At the ωB97M-V/SMD//B3LYP-D4 level, the transition state in the aqueous oxidation of the Ge-Sn bond of GeH3-SnH3 (a cluster model of GeSn) by H2O2 (3 further explicit waters, etchant at 1 mol/L, one-step oxidation; at this point: Ge-O forms, Sn-O forms, Ge-Sn breaks and O-O breaks) shows a bond order (Wiberg) of the Ge–Sn linkage to the departing fragment of 0.76, a central Ge atomic charge (IAO) of 0.21 e, an IAO partial charge of the leaving tin atom of 0.68 e and a forming-bond Ge–O Wiberg index of 0.21.
At the ωB97M-V/SMD//B3LYP-D4 level, the third transition state (TS3) in the mechanism by which HF breaks the Ge–Sn bond of GeF3-SnH3 (a cluster representing GeSn) in water (3 further explicit waters, etchant at 1 mol/L, associative path; at this point: Ge-Sn breaks) shows a bond order (Wiberg) of the Ge–Sn linkage to the departing fragment of 0.08, a central Ge atomic charge (IAO) of 1.93 e and an IAO partial charge of the leaving tin atom of -0.08 e.
According to ωB97M-V/SMD//B3LYP-D4, the first intermediate in the aqueous cleavage of the Ge-Sn bond of Ge(OH)3-SnH3 (a cluster model of GeSn) by water (3 further explicit waters, in pure water, associative path; at this point: adduct) has a bond order (Wiberg) of the Ge–Sn linkage to the departing fragment of 0.87, a central Ge atomic charge (IAO) of 1.26 e and an IAO partial charge of the leaving tin atom of 0.51 e.
At the ωB97M-V/SMD//B3LYP-D4 level, the first transition state in the aqueous oxidation of the Ge-Sn bond of GeF3-SnH3 (a cluster model of GeSn) by H2O2 (3 further explicit waters, etchant at 1 mol/L, multistep oxidation; at this point: Sn-O forms) (remark: the vibrations don't confirm a saddle) shows a bond order (Wiberg) of the Ge–Sn linkage to the departing fragment of 0.79, a central Ge atomic charge (IAO) of 1.36 e and an IAO partial charge of the leaving tin atom of 0.68 e.